| Compound | Space group | Theory | Remark | Result |
|---|---|---|---|---|
| Rb₂LiZrOF₅ | I4mm, #107 | SevenNet-l3i5 (machine-learned potential) | - | volume per atom 16 A^3/atom |
| ZrPt2Cu | I4/mmm | hybrid DFT (HSE06) | - | density of states N(E) averaged over approximately EF ± 0.2 eV 0.329 states/eV per atom; avg. Fermi velocity vF 6.508 10⁵ m/s; polycrystalline shear modulus in the Voigt-Reuss-Hill approximation 81.00 GPa; VRH Young's modulus 214.7 GPa; elastic stiffness constant C11 260.5 GPa; elastic stiffness constant C12 176.6 GPa |
| MoGe₂ | Fddd, #70 | hybrid DFT (HSE06) | doubtful | calculated direct band gap 0.875 eV |
| HfSnSe2Te2 | P-3m1 | rev-vdW-DF2 | - | volume per atom 29 A^3/atom |